Simulation summary

Task: estimate the rev-vdW-DF2//r2SCAN+rVV10 result for the etch step (*Si)2SiF2 + H2O(g) → (*Si)SiF2(OH) + *SiH (H2O breaking the Si-Si back bond; once the site has reacted with 1 F2) on Si(100)-2×1 with the dangling bond of every dimer atom saturated by one F (1.18 nm² cell) (remark: r2SCAN+rVV10 missed its lab check on barriers).
Answer: activation barrier (from the adsorbed state) 0.99 eV, transition-state energy (relative to the separated reactants) 0.51 eV and reverse barrier 1.43 eV